Calculated properties

According to r2SCAN+rVV10, Cs2GeS4 [C2/m] (at 300 K) has a phonon frequency below which 50% of the heat is carried for a grain size of 100 nm of 29 1/cm and a phonon frequency below which 90% of the heat is carried for a grain size of 100 nm of 62 1/cm.
According to DFT (r2SCAN), BaCu(SeO3)2 [C2/c] (at 300 K) has a phonon frequency below which 50% of the heat is carried for a grain size of 100 nm of 54 1/cm and a phonon frequency below which 90% of the heat is carried for a grain size of 100 nm of 254 1/cm.
According to r2SCAN+rVV10, Ag3NbTe4 [P-43m, No. 215] (temperature: 300 K) has a phonon frequency below which 50% of the heat is carried for a grain size of 100 nm of 26 1/cm and a phonon frequency below which 90% of the heat is carried for a grain size of 100 nm of 51 1/cm.
According to r2SCAN+U, Ca2MnWO6 [P21/c, No. 14] (temperature: 300 K) has a phonon frequency below which 50% of the heat is carried for a grain size of 100 nm of 76 1/cm and a phonon frequency below which 90% of the heat is carried for a grain size of 100 nm of 239 1/cm.
According to DFT (r2SCAN), orthorhombic CaGe2O5 (temperature: 600 K) has a phonon frequency below which 50% of the heat is carried for a grain size of 100 nm of 90 1/cm and a phonon frequency below which 90% of the heat is carried for a grain size of 100 nm of 317 1/cm.
According to DFT (r2SCAN), MnAlCr4S8 [F-43m] (at 300 K) has a phonon frequency below which 50% of the heat is carried for a grain size of 100 nm of 75 1/cm and a phonon frequency below which 90% of the heat is carried for a grain size of 100 nm of 204 1/cm.
According to DFT (r2SCAN), Ca3BiO3Cl3 [Pnma, No. 62] (temperature: 300 K) has a phonon frequency below which 50% of the heat is carried for a grain size of 100 nm of 61 1/cm and a phonon frequency below which 90% of the heat is carried for a grain size of 100 nm of 382 1/cm.
According to DFT (r2SCAN), Ca2InTaO6 [P21/c] (at 600 K) has a phonon frequency below which 50% of the heat is carried for a grain size of 100 nm of 75 1/cm and a phonon frequency below which 90% of the heat is carried for a grain size of 100 nm of 298 1/cm.
According to r2SCAN+rVV10, Ba2P2Se6 [P21/c, No. 14] (temperature: 300 K) has a phonon frequency below which 50% of the heat is carried for a grain size of 100 nm of 28 1/cm and a phonon frequency below which 90% of the heat is carried for a grain size of 100 nm of 77 1/cm.
According to DFT (r2SCAN), LaGa3(BO3)4 [R32, No. 155] (temperature: 600 K) has a phonon frequency below which 50% of the heat is carried for a grain size of 100 nm of 94 1/cm and a phonon frequency below which 90% of the heat is carried for a grain size of 100 nm of 280 1/cm.
At the DFT (r2SCAN) level, CuGaCr4Se8 [F-43m, No. 216] (temperature: 600 K) shows a phonon frequency below which 50% of the heat is carried for a grain size of 100 nm of 58 1/cm and a phonon frequency below which 90% of the heat is carried for a grain size of 100 nm of 122 1/cm.
According to r2SCAN+rVV10, PdSeO3 [P21/m] (at 600 K) has a phonon frequency below which 50% of the heat is carried for a grain size of 100 nm of 61 1/cm and a phonon frequency below which 90% of the heat is carried for a grain size of 100 nm of 227 1/cm.
At the DFT (r2SCAN) level, CuSi2P3 [Imm2] (at 300 K) shows a phonon frequency below which 50% of the heat is carried for a grain size of 100 nm of 108 1/cm and a phonon frequency below which 90% of the heat is carried for a grain size of 100 nm of 207 1/cm.
According to r2SCAN+rVV10, BaGe2As2 [P42mc] (at 600 K) has a phonon frequency below which 50% of the heat is carried for a grain size of 100 nm of 34 1/cm and a phonon frequency below which 90% of the heat is carried for a grain size of 100 nm of 95 1/cm.
At the r2SCAN+rVV10 level, SrAl2Te4 [I422, No. 97] (temperature: 600 K) shows a phonon frequency below which 50% of the heat is carried for a grain size of 100 nm of 45 1/cm and a phonon frequency below which 90% of the heat is carried for a grain size of 100 nm of 306 1/cm.
At the DFT (r2SCAN) level, Mg3WO6 [R-3, No. 148] (temperature: 300 K) shows a phonon frequency below which 50% of the heat is carried for a grain size of 100 nm of 74 1/cm and a phonon frequency below which 90% of the heat is carried for a grain size of 100 nm of 311 1/cm.